Computed values

DD-RSH-CAM run on GeSi3 (P-4m2), Re on the Ge site, chemically ordered alloy (remark: this method missed its lab check on levels) finished: zero-phonon line for electron capture in charge state 0 = 0.58 eV, E_rel (e⁻ capture at q = 0) = 0.05 eV, PL band maximum ħω_max for radiative capture of a CBM electron in charge state 0 = 0.53 eV, free-to-bound emission linewidth at 300 K (electron capture in charge state 0) = 0.12 eV
DD-RSH-CAM run on monoclinic hafnium(IV) oxide (P2_1/c), Ru at an interstitial site (remark: a lower state may be missing; this method missed its lab check on levels) finished: zero-phonon line for electron capture in charge state +2 = 3.41 eV, E_rel (e⁻ capture at q = +2) = 2.31 eV, average vibrational quantum for electron capture by a centre of charge +2 = 49 meV, classical barrier height Eb for radiationless electron capture at defect charge +2 = 0.13 eV, PL band maximum ħω_max for radiative capture of a CBM electron in charge state +2 = 1.10 eV, free-to-bound emission linewidth at 300 K (electron capture in charge state +2) = 0.92 eV
r2SCAN with HSE06 band edges + a polaron self-interaction correction run on hafnium zirconate (P2_1), B on the Zr site, chemically ordered alloy (remark: this method missed its lab check on levels) finished: zero-phonon line for electron capture in charge state 0 = 4.59 eV, E_rel (e⁻ capture at q = 0) = 1.21 eV, average vibrational quantum for electron capture by a centre of charge 0 = 57 meV, Huang–Rhys factor (lower bound) for electron capture in the 0 charge state = 21.1, classical barrier height Eb for radiationless electron capture at defect charge 0 = 2.37 eV, free-to-bound emission linewidth at 300 K (electron capture in charge state 0) = 0.69 eV
HSE06 hybrid DFT run on beta-gallium sesquioxide, Li on the Ga site, 4i lattice site, nearest-neighbour shell of 4 O atoms, mean separation 1.85 Å (remark: a lower state may be missing) finished: zero-phonon line for electron capture in charge state -1 = 2.48 eV, E_rel (e⁻ capture at q = -1) = 1.42 eV, average vibrational quantum for electron capture by a centre of charge -1 = 57 meV, Huang–Rhys factor (lower bound) for electron capture in the -1 charge state = 24.9, classical barrier height Eb for radiationless electron capture at defect charge -1 = 0.20 eV, PL band maximum ħω_max for radiative capture of a CBM electron in charge state -1 = 1.05 eV
DD-RSH-CAM run on CuAu-ordered GaAlAs2 (P-4m2), Hf on Al's site, an ordered alloy (remark: this method missed its lab check on levels) finished: no-phonon line energy for hole trapping by the defect in charge state 0 = 1.50 eV, lattice reorganization energy λ (h⁺ capture, initial q = 0) = 0.09 eV, peak emission energy Eem for hole capture at charge 0 (if radiative) = 1.41 eV, full width at half maximum of the emission band at 300 K for hole capture at charge 0 = 0.16 eV
r2SCAN with HSE06 band edges run on zinc-blende carborundum, Ag on the Si site finished: no-phonon line energy for hole trapping by the defect in charge state -1 = 1.77 eV, lattice reorganization energy λ (h⁺ capture, initial q = -1) = 0.23 eV, ⟨ħω⟩ (h⁺ capture, initial q = -1) = 83 meV, Huang–Rhys factor S (lower bound, hole capture, q = -1) = 2.7, classical barrier for nonradiative hole capture in charge state -1 = 2.64 eV, full width at half maximum of the emission band at 300 K for hole capture at charge -1 = 0.34 eV
HSE06 hybrid DFT run on ceria (CeO2) (Fm-3m), interstitial As (remark: a lower state may be missing; this method missed its lab check on levels) finished: no-phonon line energy for hole trapping by the defect in charge state +2 = 2.80 eV, lattice reorganization energy λ (h⁺ capture, initial q = +2) = 0.86 eV, ⟨ħω⟩ (h⁺ capture, initial q = +2) = 67 meV, Huang–Rhys factor S (lower bound, hole capture, q = +2) = 12.9, classical barrier for nonradiative hole capture in charge state +2 = 1.08 eV, peak emission energy Eem for hole capture at charge +2 (if radiative) = 1.93 eV
DD-RSH-CAM run on 2H-moly disulfide (P6_3/mmc), F on the S site (remark: this method missed its lab check on levels) finished: zero-phonon line for electron capture in charge state +1 = 0.98 eV, E_rel (e⁻ capture at q = +1) = 0.35 eV, average vibrational quantum for electron capture by a centre of charge +1 = 22 meV, Huang–Rhys factor (lower bound) for electron capture in the +1 charge state = 16.1, classical barrier height Eb for radiationless electron capture at defect charge +1 = 0.27 eV, PL band maximum ħω_max for radiative capture of a CBM electron in charge state +1 = 0.62 eV
DD-RSH-CAM run on sapphire (aluminum(III) oxide), Mn at an interstitial site (remark: a lower state may be missing; this method missed its lab check on levels) finished: no-phonon line energy for hole trapping by the defect in charge state +1 = 7.03 eV, lattice reorganization energy λ (h⁺ capture, initial q = +1) = 1.57 eV, ⟨ħω⟩ (h⁺ capture, initial q = +1) = 84 meV, Huang–Rhys factor S (lower bound, hole capture, q = +1) = 18.7, classical barrier for nonradiative hole capture in charge state +1 = 4.74 eV, peak emission energy Eem for hole capture at charge +1 (if radiative) = 5.46 eV
DD-RSH-CAM run on beta-Si3N4 (P63/m), Re on Si's site finished: no-phonon line energy for hole trapping by the defect in charge state -1 = 4.12 eV, lattice reorganization energy λ (h⁺ capture, initial q = -1) = 0.67 eV, ⟨ħω⟩ (h⁺ capture, initial q = -1) = 100 meV, Huang–Rhys factor S (lower bound, hole capture, q = -1) = 6.6, classical barrier for nonradiative hole capture in charge state -1 = 4.49 eV, peak emission energy Eem for hole capture at charge -1 (if radiative) = 3.46 eV
DD-RSH-CAM run on monoclinic zirconium(IV) oxide, Ti at an interstitial site (remark: a lower state may be missing; this method missed its lab check on levels) finished: no-phonon line energy for hole trapping by the defect in charge state +3 = 3.15 eV, lattice reorganization energy λ (h⁺ capture, initial q = +3) = 1.39 eV, ⟨ħω⟩ (h⁺ capture, initial q = +3) = 68 meV, Huang–Rhys factor S (lower bound, hole capture, q = +3) = 20.5, classical barrier for nonradiative hole capture in charge state +3 = 0.56 eV, peak emission energy Eem for hole capture at charge +3 (if radiative) = 1.76 eV
r2SCAN+rVV10 with HSE06 band edges run on cristobalite-like GeSe2 (I-42d), Mo on Ge's site finished: zero-phonon line for electron capture in charge state +1 = 1.47 eV, E_rel (e⁻ capture at q = +1) = 0.24 eV, average vibrational quantum for electron capture by a centre of charge +1 = 23 meV, Huang–Rhys factor (lower bound) for electron capture in the +1 charge state = 10.2, classical barrier height Eb for radiationless electron capture at defect charge +1 = 1.57 eV, free-to-bound emission linewidth at 300 K (electron capture in charge state +1) = 0.27 eV
HSE06 hybrid DFT run on aluminium nitride, Ta on the Al site finished: no-phonon line energy for hole trapping by the defect in charge state +1 = 3.34 eV, lattice reorganization energy λ (h⁺ capture, initial q = +1) = 0.81 eV, ⟨ħω⟩ (h⁺ capture, initial q = +1) = 86 meV, Huang–Rhys factor S (lower bound, hole capture, q = +1) = 9.5, classical barrier for nonradiative hole capture in charge state +1 = 1.96 eV, peak emission energy Eem for hole capture at charge +1 (if radiative) = 2.52 eV
HSE06 hybrid DFT run on hafnon (hafnium(IV) silicate), Ti on the Si site (remark: this method missed its lab check on levels) finished: no-phonon line energy for hole trapping by the defect in charge state -1 = 5.59 eV, lattice reorganization energy λ (h⁺ capture, initial q = -1) = 1.16 eV, ⟨ħω⟩ (h⁺ capture, initial q = -1) = 93 meV, Huang–Rhys factor S (lower bound, hole capture, q = -1) = 12.5, classical barrier for nonradiative hole capture in charge state -1 = 4.19 eV, peak emission energy Eem for hole capture at charge -1 (if radiative) = 4.42 eV
HSE06 hybrid DFT run on tetragonal barium metatitanate (P4mm), Y on the Ti site (remark: the perfect host is probably unstable at 0 K; not checked against measurements) finished: zero-phonon line for electron capture in charge state 0 = 3.07 eV, E_rel (e⁻ capture at q = 0) = 0.94 eV, average vibrational quantum for electron capture by a centre of charge 0 = 58 meV, Huang–Rhys factor (lower bound) for electron capture in the 0 charge state = 16.3, classical barrier height Eb for radiationless electron capture at defect charge 0 = 1.21 eV, PL band maximum ħω_max for radiative capture of a CBM electron in charge state 0 = 2.13 eV
r2SCAN with HSE06 band edges run on Si2CN4 (Aea2), B on N's site, on the 8b site with 1 C neighbours at a mean 1.21 Å finished: no-phonon line energy for hole trapping by the defect in charge state 0 = 2.90 eV, lattice reorganization energy λ (h⁺ capture, initial q = 0) = 2.17 eV, ⟨ħω⟩ (h⁺ capture, initial q = 0) = 52 meV, Huang–Rhys factor S (lower bound, hole capture, q = 0) = 41.8, classical barrier for nonradiative hole capture in charge state 0 = 0.06 eV